DFT results

formula  space group  case  theory  V/N [A^3/atom]
monoclinic La₄GeAsTe₂  P2/m  +1% biaxial strain parallel to (010)  HSE06  32.5